DFT results

monoclinic Na2Sc2SeTe3 (C2, #5) by DFT-PBEsol → calculated band gap 1.93 eV
trigonal ScGaAl2N4 (P3m1, #156), +0.5% strain applied along the [0001] axis by DFT-PBEsol → energy difference ΔE with respect to the unstrained lattice 0.217 meV per atom, uniaxial stress (+ tensile, − compressive) 1.207 GPa
Y4Ir3Pd (P4/mmm) by DFT (LDA) → mean atomic volume 19.2 Å^3/atom
trigonal Sb2Al2N3P (P3m1, #156) by DFT-PBEsol → density of electronic states g(E) within roughly 0.2 eV on either side of the Fermi level 0.341 states/eV per atom
cubic ZrAuCu4 (F-43m, #216), biaxial ε∥ = +1.6%, (111) plane by DFT-PBEsol → lowest ω_opt(Γ) (< 0 if imaginary) 97.98 cm⁻¹
monoclinic NaHfZrN3 (C2/m, #12) by SOGGA (remark: doubtful: it includes the strain energy of another functional's geometry) → formation energy referenced to the P-3m1 phases of NaHf2N3 and NaZr2N3 1.596 meV per atom
tetragonal V4N3 (I4/mmm, #139) by DFT-HSE06 → mean atomic volume 9.1 Å^3/atom
KAs4O6Br (P6/mmm), on the lattice of KAs4O6Cl by DFT-HSE06 → calculated band gap 4.31 eV